First-principles data

melt-quenched amorphous Si0.435N0.565:H (31 at.% H, ρ = 2.412 g/cm³) by r2SCAN+rVV10 (remark: a learned potential made the glass) => harmonic heat capacity at 500 K 1.19 J/g·K, harmonic heat capacity at 600 K 1.29 J/g·K
melt-quenched amorphous Si-Al-Y-O (cation ratio Si:Al:Y = 52:30:18) by r2SCAN+rVV10 (remark: a learned potential made the glass) => harmonic heat capacity at 500 K 0.838 J/g·K, harmonic heat capacity at 600 K 0.886 J/g·K
melt-quenched amorphous silver-germanium-antimony-selenium (15 at.% Ag, 15 at.% Ge, 20 at.% Sb and 50 at.% Se) by r2SCAN+rVV10 (remark: a learned potential made the glass) => harmonic heat capacity at 500 K 0.271 J/g·K, harmonic heat capacity at 600 K 0.272 J/g·K
melt-quenched amorphous Si-Sr-Ca-O (cation ratio Si:Sr:Ca = 59:33:8) by r2SCAN+rVV10 (remark: a learned potential made the glass) => harmonic heat capacity at 500 K 0.725 J/g·K, harmonic heat capacity at 600 K 0.761 J/g·K
amorphous Fe73Co15B12 by r2SCAN (remark: a learned potential made the glass; some cells are partly ordered) => harmonic heat capacity at 500 K 0.468 J/g·K, harmonic heat capacity at 600 K 0.475 J/g·K
amorphous cobalt-aluminum-silicon-boron (60 at.% Co, 19 at.% Al, 7 at.% Si and 14 at.% B) by r2SCAN (remark: a learned potential made the glass) => harmonic heat capacity at 500 K 0.535 J/g·K, harmonic heat capacity at 600 K 0.545 J/g·K
amorphous Si58B32Al10 oxide by r2SCAN+rVV10 (remark: a learned potential made the glass) => harmonic heat capacity at 100 K 0.288 J/g·K, harmonic heat capacity at 150 K 0.440 J/g·K, harmonic heat capacity at 200 K 0.571 J/g·K, harmonic heat capacity at 250 K 0.683 J/g·K, harmonic heat capacity at room temperature 0.779 J/g·K, harmonic heat capacity at 400 K 0.930 J/g·K
melt-quenched amorphous La/Si-doped Al2O3 (18 cation % La and 5 cation % Si) by r2SCAN+rVV10 (remark: a learned potential made the glass) => harmonic heat capacity at 100 K 0.204 J/g·K, harmonic heat capacity at 150 K 0.329 J/g·K, harmonic heat capacity at 200 K 0.436 J/g·K, harmonic heat capacity at 250 K 0.524 J/g·K, harmonic heat capacity at room temperature 0.592 J/g·K, harmonic heat capacity at 400 K 0.687 J/g·K